OH-terminated Si(111) (one OH per top-layer Si), etch step (*Si)3Si(OH) + HF(g) → (*Si)2SiF(OH) + *SiH (HF breaking the Si-Si back bond), simulation box with 1.15 nm² in-plane area
functional: transition-state theory on HSE06-D3(BJ)//r2SCAN+rVV10
remark: r2SCAN+rVV10 missed its lab check on barriers
log₁₀[r(1 Torr, 250 °C)/s⁻¹] for reaction from the gas phase (r per free site): -8.8
log₁₀[r(1 Torr, 600 °C)/s⁻¹] for reaction from the gas phase (r per free site): -4.2
log₁₀ of the surface reaction rate constant k (s⁻¹) from the adsorbed state at 25 °C: -18.6
log₁₀ of the surface reaction rate constant k (s⁻¹) from the adsorbed state at 250 °C: -5.1
log₁₀ of the surface reaction rate constant k (s⁻¹) from the adsorbed state at 600 °C: 2.2

initially bare rutile GeO2(110), after replacing 1.9 O per nm² by S, reaction O(surface) + 1/2 S2(g) → S(surface) + 1/2 O2(g), periodic surface cell, 1.07 nm² in area
functional: r2SCAN+rVV10
remark: not checked against measurements; sensitive to the slab's thickness
avg. reaction energy, zero to current coverage: 1.71 eV

CuAu-I ordered InGaAs2, point defect Sb_Ga, spin magnetic moments of 0 and 1 μB in charge states +2 and +1, respectively
functional: DD-r2SCAN
remark: such values missed their lab check
vertical photoionization energy for electron emission from charge state +1: 0.39 eV
vertical PL energy, valence band hole captured by the defect at q = +1: 0.26 eV
vertical photoionization energy for hole emission from charge state +2: 0.64 eV

OH-containing amorphous SiO2 (OH/Si molar ratio 1/6, cell composition Si36O75H6), reaction Si-OH + CH3OH → Si-OCH3 + H2O of one molecule with one Si-OH bond, reaction at the bond whose TS lies lowest of those examined
functional: rev-vdW-DF2 on r2SCAN+rVV10 geometries
remark: barely checked against measurements; the glass is a bond-switching model; probably about 0.2 eV too low, to judge by coupled cluster on molecules
barrier height from the molecule's lowest-energy configuration adjacent to the bond: 0.88 eV